According to r²SCAN+rVV10, HoCoGa3Ge (space group I4mm) has an elongation of the equilibrium shape of 1, a flatness of the equilibrium shape of 1.367, a share of the equilibrium shape on its main form of face of 25 %, a mean surface energy of the equilibrium shape of 1.43 J/m², a formation energy of a 5 nm particle of -0.309 eV per atom and a sphericity of the equilibrium shape of 0.94.
At the DFT-r2SCAN level, PaB12 (space group Fm-3m) shows an elongation of the equilibrium shape of 1, a flatness of the equilibrium shape of 1, a mean surface energy of the equilibrium shape of 3.04 J/m², a formation energy of a 5 nm particle of -0.118 eV per atom and a sphericity of the equilibrium shape of 0.98.
According to DFT-r2SCAN, Ba5In4Bi5 (space group P4nc) (remark: with most of the surface rearranged) has an elongation of the equilibrium shape of 1, a flatness of the equilibrium shape of 1.149, a mean surface energy of the equilibrium shape of 0.47 J/m², a formation energy of a 5 nm particle of -0.709 eV per atom and a sphericity of the equilibrium shape of 0.97.
At the r²SCAN+rVV10 level, YZn2 (space group Fd-3m) shows an elongation of the equilibrium shape of 1, a flatness of the equilibrium shape of 1, a mean surface energy of the equilibrium shape of 1.435 J/m², a formation energy of a 5 nm particle of -0.181 eV per atom and a sphericity of the equilibrium shape of 0.98.
At the r²SCAN+rVV10 level, AlTe (space group I4/mmm) shows an elongation of the equilibrium shape of 1, a flatness of the equilibrium shape of 1.28, a share of the equilibrium shape on its main form of face of 76 %, a mean surface energy of the equilibrium shape of 0.248 J/m², a formation energy of a 5 nm particle of -0.204 eV per atom and a sphericity of the equilibrium shape of 0.91.
At the r²SCAN+rVV10 level, LiY2Zn16 (space group R3m) shows an elongation of the equilibrium shape of 1, a flatness of the equilibrium shape of 1.04, a share of the equilibrium shape on its main form of face of 28 %, a mean surface energy of the equilibrium shape of 1.42 J/m², a formation energy of a 5 nm particle of -0.122 eV per atom and a sphericity of the equilibrium shape of 0.97.
At the DFT-r2SCAN level, BaSiO3 (space group C2/c) shows an elongation of the equilibrium shape of 1.43, a flatness of the equilibrium shape of 1.08, a share of the equilibrium shape on its main form of face of 28 %, a mean surface energy of the equilibrium shape of 0.663 J/m², a formation energy of a 5 nm particle of -3.147 eV per atom and a sphericity of the equilibrium shape of 0.89.
According to r²SCAN+rVV10, ordered Cd0.2Zn0.8Se (space group I-4m2) has an elongation of the equilibrium shape of 1, a flatness of the equilibrium shape of 1, a share of the equilibrium shape on its main form of face of 66 %, a mean surface energy of the equilibrium shape of 0.527 J/m², a formation energy of a 5 nm particle of -0.697 eV per atom and a sphericity of the equilibrium shape of 0.91.
At the DFT-r2SCAN level, Ce2Co12Si7 (space group P-6) shows an elongation of the equilibrium shape of 1.05, a flatness of the equilibrium shape of 1, a share of the equilibrium shape on its main form of face of 30 %, a mean surface energy of the equilibrium shape of 1.97 J/m², a formation energy of a 5 nm particle of -0.250 eV per atom and a sphericity of the equilibrium shape of 0.96.
According to r²SCAN+rVV10, ScTe4 (space group P4/mcc) (remark: with most of the surface rearranged) has an elongation of the equilibrium shape of 1.36, a flatness of the equilibrium shape of 1, a mean surface energy of the equilibrium shape of 0.34 J/m², a formation energy of a 5 nm particle of -0.568 eV per atom and a sphericity of the equilibrium shape of 0.93.
At the r²SCAN+rVV10 level, hexagonal BiPO4 (space group P3121) shows an elongation of the equilibrium shape of 1.16, a flatness of the equilibrium shape of 1, a share of the equilibrium shape on its main form of face of 51 %, a mean surface energy of the equilibrium shape of 0.71 J/m², a formation energy of a 5 nm particle of -2.030 eV per atom and a sphericity of the equilibrium shape of 0.92.
According to r²SCAN+rVV10, hexagonal FeInO3 (space group P63/mmc) has an elongation of the equilibrium shape of 1.02, a flatness of the equilibrium shape of 1, a share of the equilibrium shape on its main form of face of 39 %, a mean surface energy of the equilibrium shape of 1.55 J/m², a formation energy of a 5 nm particle of -1.664 eV per atom and a sphericity of the equilibrium shape of 0.95.
According to DFT-r2SCAN, GdPd2O4 (space group I41/a) has an elongation of the equilibrium shape of 1.26, a flatness of the equilibrium shape of 1, a share of the equilibrium shape on its main form of face of 33 %, a mean surface energy of the equilibrium shape of 1.53 J/m², a formation energy of a 5 nm particle of -1.616 eV per atom and a sphericity of the equilibrium shape of 0.95.
At the DFT-r2SCAN level, TaRh (space group P4/mmm) shows an elongation of the equilibrium shape of 1.02, a flatness of the equilibrium shape of 1, a share of the equilibrium shape on its main form of face of 42 %, a mean surface energy of the equilibrium shape of 2.59 J/m², a formation energy of a 5 nm particle of -0.184 eV per atom and a sphericity of the equilibrium shape of 0.95.
At the r²SCAN+rVV10 level, ScGa2 (space group Imma) shows an elongation of the equilibrium shape of 1.04, a flatness of the equilibrium shape of 1.12, a share of the equilibrium shape on its main form of face of 38 %, a mean surface energy of the equilibrium shape of 1.348 J/m², a formation energy of a 5 nm particle of -0.457 eV per atom and a sphericity of the equilibrium shape of 0.95.
At the DFT-r2SCAN level, L21 Ni2MnGe shows an elongation of the equilibrium shape of 1, a flatness of the equilibrium shape of 1, a mean surface energy of the equilibrium shape of 1.392 J/m² and a formation energy of a 5 nm particle of -0.150 eV per atom.
At the r²SCAN+rVV10 level, Ca3Cu11 (space group Immm) shows an elongation of the equilibrium shape of 1.11, a flatness of the equilibrium shape of 1.034, a share of the equilibrium shape on its main form of face of 37 %, a mean surface energy of the equilibrium shape of 1.26 J/m², a formation energy of a 5 nm particle of 0.127 eV per atom and a sphericity of the equilibrium shape of 0.96.
At the r²SCAN+rVV10 level, TaW2B4 (space group Immm) shows an elongation of the equilibrium shape of 1.07, a flatness of the equilibrium shape of 1.06, a mean surface energy of the equilibrium shape of 2.59 J/m², a formation energy of a 5 nm particle of -0.313 eV per atom and a sphericity of the equilibrium shape of 0.90.
At the DFT-r2SCAN level, Sc2Ir5SiB2 (space group P4/mbm) shows an elongation of the equilibrium shape of 1, a flatness of the equilibrium shape of 1.14, a mean surface energy of the equilibrium shape of 2.08 J/m², a formation energy of a 5 nm particle of -0.711 eV per atom and a sphericity of the equilibrium shape of 0.95.
According to r²SCAN+rVV10, Ba6Sb3O2 (space group I4/mmm) has an elongation of the equilibrium shape of 1, a flatness of the equilibrium shape of 1.52, a share of the equilibrium shape on its main form of face of 40 %, a mean surface energy of the equilibrium shape of 0.48 J/m², a formation energy of a 5 nm particle of -1.698 eV per atom and a sphericity of the equilibrium shape of 0.88.
According to DFT-r2SCAN, MnCoGe (space group P63mc) has an elongation of the equilibrium shape of 1 and a mean surface energy of the equilibrium shape of 1.32 J/m².
At the r²SCAN+rVV10 level, Na5Zr2F13 (space group C2/m) shows an elongation of the equilibrium shape of 1.06, a flatness of the equilibrium shape of 1.22, a share of the equilibrium shape on its main form of face of 23 %, a mean surface energy of the equilibrium shape of 0.555 J/m², a formation energy of a 5 nm particle of -3.555 eV per atom and a sphericity of the equilibrium shape of 0.93.
According to r²SCAN+rVV10, Y2PS (space group R-3m) has an elongation of the equilibrium shape of 1, a flatness of the equilibrium shape of 1, a share of the equilibrium shape on its main form of face of 100 %, a mean surface energy of the equilibrium shape of 0.94 J/m², a formation energy of a 5 nm particle of -1.976 eV per atom and a sphericity of the equilibrium shape of 0.81.
According to DFT-r2SCAN, ScHf2N3 (space group P-3m1) has an elongation of the equilibrium shape of 1, a flatness of the equilibrium shape of 1.006, a share of the equilibrium shape on its main form of face of 98 %, a mean surface energy of the equilibrium shape of 1.65 J/m², a formation energy of a 5 nm particle of -1.859 eV per atom and a sphericity of the equilibrium shape of 0.81.